Simulation summary

## gas-phase ligand-exchange reaction RuF₅ + Al(CH₃)₃ → Ru(CH₃)F₄ + Al(CH₃)₂F
ωB97M-V//ωB97X-D3(BJ) results
remark: not checked against measurements
reaction enthalpy at 298 K: -300.5 kJ/mol
Gibbs energy of reaction at 100 °C and 1 bar: -305.0 kJ/mol
Gibbs energy of reaction at 200 °C and 1 bar: -306.1 kJ/mol
Gibbs energy of reaction at 300 °C and 1 bar: -307.2 kJ/mol
Gibbs energy of reaction at 400 °C and 1 bar: -308.2 kJ/mol

## gas-phase reaction SiI4 → SiI2 + I2
ωB97M-V//PBE0-D3(BJ) results
remark: not checked against measurements
reaction enthalpy at 298 K: 270.6 kJ/mol